First-principles data

crystal	space group	case	functional	remark	result
clean (0001) surface of ruthenium	-	reaction [C2H5S]* + HfCl4 → Cl* + [C2H5S]HfCl3 at a full inhibitor layer of ethanethiol (bound by EtSH → C2H5S* + ½ H2; 6.3 per nm²), less one molecule per cell,, A = 1.57 nm² per cell	optB88-vdW//r2SCAN+rVV10	not checked against measurements	reaction energy to the fully separated products, referenced to the separated reactants 1.20 eV
fluorinated α-Al2O3(1-102), with 8.2 terminal F and 8.2 bridging F per nm²	-	etch step *AlF3 + HF(g) → *AlF3-F + H (on 1 O) (HF splitting its H-F bond), 1.22 nm² cell	r2SCAN+rVV10	the surface is metastable, as it has a lower form	E_HOMO (slab, before reaction, vs. vacuum) -11.29 eV; slab LUMO energy vs. vacuum before the reaction step -5.06 eV
AlHCl adsorbed on Al/Rh-terminated RhAl(110)	-	-	RPBE//rev-vdW-DF2	the same calculation in rev-vdW-DF2 missed its lab check; a bond is so stretched that an adsorbate may be little more than its pieces	formation energy relative to Al(s) and HCl(g) -2.58 eV
amorphous InGaZnO4 (a-InGaZnO4)	-	Ga atom (bonded to 4 O; 3.71 Å from the defect) at an O vacancy holding one H (charge +1; as H on metal; the missing O was bonded to 1 In, 1 Ga and 1 Zn; nearest metals Zn at 1.9 Å, Ga at 2.0 Å, In at 2.2 Å, Ga at 2.6 Å and Ga at 2.9 Å)	r²SCAN	such values missed their lab check; a learned potential made the glass	nuclear quadrupole coupling constant C_Q of ⁷¹Ga 12.0 MHz; ηQ 0.78
the gas-phase ligand exchange Co(tmeda)Cl2 + BH3 → CoH(tmeda)Cl + BH2Cl	-	tmeda: tetramethylethylenediamine	ωB97M-V//ωB97X-D3(BJ)	not checked against measurements	298 K reaction enthalpy 82.0 kJ mol⁻¹; reaction Gibbs energy ΔrG at 100 °C and 1 bar 72.3 kJ mol⁻¹; reaction Gibbs energy ΔrG at 200 °C and 1 bar 69.4 kJ mol⁻¹; reaction Gibbs energy ΔrG at 300 °C and 1 bar 66.4 kJ mol⁻¹; reaction Gibbs energy ΔrG at 400 °C and 1 bar 63.3 kJ mol⁻¹
gas-phase reaction Al(CH3CH(CH2)CH3)Cl2 → Al(CH3CHCH2)Cl2 + CH3	-	-	ωB97M(2)//PBE0-D3(BJ)	not checked against measurements	ΔH_298K of reaction 339.6 kJ mol⁻¹
gas-phase reaction Hf(MeCp)(OMe)3 → Hf(MeCp)(OMe)2 + OMe	-	-	PBE0-D3(BJ)	not checked against measurements	bond dissociation enthalpy, ΔH_298 442.5 kJ mol⁻¹; reaction entropy at 298 K and 1 bar 181 J/(mol K)
an isolated pair of neutral B and Kr atoms	-	lowest electronic state found, relative to the separate atoms	scalar-relativistic ωB97M-V	not checked against measurements	pair interaction energy at an interatomic distance of 1.5 Å 5.868 eV; pair interaction energy at an interatomic distance of 1.6 Å 4.145 eV; pair interaction energy at an interatomic distance of 1.8 Å 2.201 eV; pair interaction energy at an interatomic distance of 2 Å 1.218 eV; pair interaction energy at an interatomic distance of 2.2 Å 0.669 eV; pair interaction energy at an interatomic distance of 2.4 Å 0.350 eV
PH3/α-cristobalite SiO2(101), surface groups: 2.4 OSiMe3 nm⁻² + 2.4 OH nm⁻²	-	intact molecule, surface coverage 0.61 nm^-2	CCSD(T)-corrected RPA+rSE//r2SCAN+rVV10	not checked against measurements; one of several forms of this termination	E_ads (negative for stable adsorption) -0.32 eV
N-transfer step from adsorbed CH3C(C)N to the Mo(321) surface, CH3C(C)N* → CH3CC* + N*	-	-	rev-vdW-DF2	not checked against measurements	energy change of the surface reaction, each species adsorbed on its own -0.82 eV
film of SiO2 on (001) Si0.5Ge0.5 fully strained to Si	-	Si atom (bonded to 1 N at 1.63 Å, 1 O at 1.64 Å, 1 Ge at 2.37 Å and 1 Si at 2.39 Å; bonded to the added N; 0.8 Å into the Si0.5Ge0.5 from the interface) at an O vacancy with added N (charge -1; 0.1 Å into the Si0.5Ge0.5 from the interface) in a stack	PBEsol ΔSCF on HSE06 geometries	atoms' shifts narrowly missed their lab check; one small model of the interface; the alloy is an ordered stand-in; includes a wider rearrangement of the stack; atoms move off their sites; the frozen core made Si's shifts 12% too large in test molecules	EB(Si 2p) − ⟨EB⟩(Si 2p inside defect-free Si0.5Ge0.5) 0.29 eV; ΔE_init(Si 2p) relative to the mean binding energy inside defect-free Si0.5Ge0.5 -0.36 eV; contribution of final-state effects to the silicon 2p XPS peak shift from the mean position inside the Si0.5Ge0.5 without the defect 0.65 eV
bare Cu(111)	-	reaction [C4H10O3P]* + Ru(dmbd)(CO)3 → [C4H10O3P]Ru(dmbd)(CO)2* + CO (Ru(dmbd)(CO)3 = tricarbonyl(2,3-dimethylbutadiene)ruthenium) at a full inhibitor layer of butylphosphonic acid (bound by BuPO3H2 → PC4H10O3* + ½ H2; 5.4 per nm²), 1.48 nm² cell, gas at 10 Pa	transition-state theory on r2SCAN+rVV10	not checked against measurements; from a constrained structure, not a true saddle; the final products' energy is unknown; with estimated vibrations	log₁₀ of the net reaction rate per surface site (s⁻¹) at 150 °C, side reactions ignored -69.5; log₁₀ of the net reaction rate per surface site (s⁻¹) at 250 °C, side reactions ignored -56.9; log₁₀ of the net reaction rate per surface site (s⁻¹) at 350 °C, side reactions ignored -48.3
second transition state in the aqueous cleavage of the B-O bond of BF2-OSi(OH)3 (a cluster model of borosilicate glass) by H3PO4	-	3 further explicit waters, etchant at 1 mol/L, associative path; at this point: 2 H transfers	B3LYP-D4/C-PCM	-	B(central)–O(leaving) bond length 1.504 angstrom; imaginary frequency (absolute value) 493 cm-1
gas-phase dissociative ionization e⁻ + InH2(iPr) → InH(iPr)⁺ + H + 2 e⁻	-	-	CCSD(T)//ωB97X-D3(BJ)	not checked against measurements	thermochemical reaction threshold ΔE(0 K) 9.04 eV
tetragonal NbAs (niobium arsenide)	I41md	free-standing wire, 1.29 nm across and running along [110],, periodic Nb18As18 cell of 36 atoms, current parallel to the wire, at 300 K	RPBE on rescaled r2SCAN geometries	not checked against measurements; partly reconstructed from the ideal cut; the k-mesh may miscount a channel	Sharvin conductance at a Fermi-level offset of -0.2 eV 5.70 G₀; Sharvin conductance at a Fermi-level offset of -0.1 eV 5.83 G₀; Sharvin conductance at a Fermi-level offset of +0.1 eV 4.11 G₀; Sharvin conductance at a Fermi-level offset of +0.2 eV 3.91 G₀
amorphous TiO2 with 4.1 OH per nm²	-	reaction O-H* + Ru(EtCp)2 → O-Ru(EtCp)* + EtCpH (Ru(EtCp)2 = bis(ethylcyclopentadienyl)ruthenium) at a full inhibitor layer of aniline (bound by aniline + OH* → C6H6N* + H2O; 2.7 per nm²), 1.46 nm² cell	optB88-vdW//r2SCAN+rVV10	not checked against measurements; one patch of a glass that a learned potential made	saddle-point energy relative to the isolated reactants 1.02 eV; activation barrier from the adsorbed state 2.46 eV; ΔETS = ETS(with inhibitor) − ETS(without inhibitor), best site on each surface 0.99 eV; energy of the adsorbed products relative to the separated reactants 0.00 eV; reaction energy to the fully separated products, referenced to the separated reactants 1.38 eV
m-hafnium oxide	-	Ir substituting for Hf (Ir_Hf), M_tot = 0 μ_B at q = +1, M_tot = 1 μ_B at q = 0	r2SCAN + one-dimensional multiphonon theory with HSE06 coupling	the spin is unsure; a lower electronic state was found; the host also self-traps holes; such values missed their lab check badly, and real capture can be far faster	σp(T = 300 K) for direct multiphonon capture of a hole at a defect of charge 0 5.6e-16 cm²
β-silicon nitride	-	Mg substituting for Si (Mg_Si), minimum-energy configuration at every charge state	HSE	the supercell may bias an open shell's anisotropy; not checked against measurements	ΔE^f (q = 0, hydrostatic, ΔV/V0 = -1.5%) 248 meV; ΔE^f (q = 0, hydrostatic, ΔV/V0 = +1.5%) -250 meV; strain-induced shift in formation energy under -2% in-plane biaxial strain on (001), charge state q = 0 497 meV; strain-induced shift in formation energy under +2% in-plane biaxial strain on (001), charge state q = 0 -576 meV; ΔE_form (-1% strain, uniaxial stress ∥ [100], q = 0, most stable orientation) 3 meV; ΔE_form (+1% strain, uniaxial stress ∥ [100], q = 0, most stable orientation) -164 meV
baddeleyite (zirconia)	-	O self-interstitial (O_i), net charge 0, at the O lattice position having 3 Zr atoms 2.05 to 2.16 Å away	r²SCAN	-	net Bader charge of one zirconium atom located 3.3 Å from the centre of the defect 2.66 e; net Bader charge of one oxygen atom located 3.6 Å from the centre of the defect -1.28 e; net Bader charge of one oxygen atom located 4.4 Å from the centre of the defect -1.35 e
scandium-doped HfO2, antipolar orthorhombic phase (Pbca), 6.25% of cation sites doped, 1.56% of oxygen sites vacant as compensation	-	coherent with the (001) plane of the polar phase at -3% biaxial strain, in its own most stable orientation, one SQS supercell (Hf30Sc2O63)	HSE06 on r2SCAN+rVV10 geometries	not checked against measurements	ΔE relative to the polar Pca2_1 film -94.3 meV per formula unit
reaction Si2H6* → 2 SiH3* on Si-terminated CoSi2(111) precovered with 16.1 Si per nm²	-	in-plane cell area 1.12 nm²	rev-vdW-DF2	-	breaking Si–Si bond length in the transition state 2.67 angstrom; ν_imag of the transition state (magnitude, slab frozen) 275 cm-1; q_Bader(ads) at the TS 0.06 e; zero-point energy contribution to the forward activation barrier -0.09 eV
CHNH2* → NH2* + CH* on Si-terminated tetragonal WSi2(112)	-	-	optB88-vdW//rev-vdW-DF2	not checked against measurements; the surface itself rearranges	energy change of the surface reaction, each species adsorbed on its own -1.47 eV
single O2 molecule in an interstitial position in amorphous 3:1 In-Ga oxide	-	EF at CBM, vs. O2(g), site bordering a void, molecular O2 with S = 1 for q = 0, one O without metal bonds, the other with O–In bond length 2.49 Å	DD-PBE0	a learned potential made the glass; not checked against measurements, and a related check on crystals missed; without dispersion; one site in one model	formation energy in charge state 0 1.18 eV; formation energy in charge state -1 0.57 eV; formation energy in charge state -2 0.33 eV
reaction P(SH)3(g) + e⁻ → P(SH)2(g) + SH⁺(g) + 2e⁻	-	-	ωB97M-V//ωB97X-D3(BJ)	not checked against measurements	thermochemical reaction threshold ΔE(0 K) 13.01 eV
the reaction Ti(NH)I* → Ti(HI)N* on N/Ti-terminated TiN(100)	-	-	rev-vdW-DF2	this method puts whole depositions too far uphill	energy change of the surface reaction, each species adsorbed on its own 2.72 eV
the gas-phase oxidative addition MoCp(CO)(NO) + H2O → MoHCp(OH)(CO)(NO)	-	-	transition-state theory with Eckart tunneling on ωB97M-V//ωB97X-D3(BJ) (ωB97X-V for some structures)	this method missed its lab check on rates; may be far slower at low pressure	log10(k∞/cm³ molecule⁻¹ s⁻¹) at 100 °C -15.4; log10(k∞/cm³ molecule⁻¹ s⁻¹) at 200 °C -15.1; log10(k∞/cm³ molecule⁻¹ s⁻¹) at 300 °C -14.8; log10(k∞/cm³ molecule⁻¹ s⁻¹) at 400 °C -14.6
cubic Pt (platinum)	Fm-3m	foreign Ag atom on the (111) crystal face, Ag adatom attached to the close-packed B-type step (triangular microfacet) of unreconstructed vicinal (332), terrace width 12.8 Å, one Ag per 8.3 Å of step	GGA-PBEsol	-	z − z(unrelaxed step edge) 0.02 angstrom; Δx from the unrelaxed step edge (+x towards the lower terrace) 2.26 angstrom; shortest silver-platinum distance 2.67 angstrom
dissociative ionization of gaseous Ru(CO)3(PH3) to Ru(CO)2(PH3)⁺ + CO + 2e⁻ by electron impact	-	-	B2GP-PLYP-D3(BJ)//ωB97X-D3(BJ)	not checked against measurements	thermochemical reaction threshold ΔE(0 K) 9.08 eV
the aqueous oxidation of the Si-Ge bond of SiH(OH)2-GeH3 (a cluster model of SiGe) by HO2⁻	-	3 further explicit waters, etchant at 1 mol/L, multistep oxidation	B3LYP-D4/C-PCM	this method missed its lab check; ωB97M-V's barriers for Ge and SiGe are far above those from measured etch rates	free energy rise between the two structures that determine the ωB97M-V barrier (25 °C) 45.4 kJ mol⁻¹
adlayer of Cp on Si-terminated C54-TiSi2(111)	-	in-plane cell area 1.36 nm²	r2SCAN+rVV10//rev-vdW-DF2	not checked against measurements	adlayer formation energy per adsorbate at 1.5/nm², with gaseous CH4 and H2 as reference states 6.21 eV; adlayer formation energy per adsorbate at 2.2/nm², with gaseous CH4 and H2 as reference states 6.31 eV; adlayer formation energy per adsorbate at 2.9/nm², with gaseous CH4 and H2 as reference states 6.35 eV; adlayer formation energy per adsorbate at 3.7/nm², with gaseous CH4 and H2 as reference states 6.41 eV; adlayer formation energy per adsorbate at 4.4/nm², with gaseous CH4 and H2 as reference states 6.51 eV
single Ru atom on freestanding 1H-MoSe2 monolayer with an Se divacancy formed by removing the top and bottom Se atoms of one column	-	-	RPBE on r2SCAN+rVV10 geometries	the same calculation in r2SCAN+rVV10 missed its lab check	binding strength at the deepest site, measured from the isolated atom (positive if bound) 3.88 eV; energy of the transition state for crossing the sheet, with the free atom as zero -2.40 eV; relative energy of the deepest site (zero: adatom on pristine sheet) -1.97 eV; ΔETS for passing through the sheet (ref. adatom on pristine sheet) -0.50 eV
Sc(CH3C(CH2)CH3)I2* → ScI2* + CH3C(CH2)CH3* on the Al/Sc-terminated Al3Sc(111) surface	-	-	rev-vdW-DF2	-	transition-state Sc–C bond length for the bond being broken 3.44 angstrom; ν_imag of the transition state (magnitude, slab frozen) 24 cm-1; q_Bader(ads) at the TS -1.05 e; zero-point energy contribution to the forward activation barrier -0.05 eV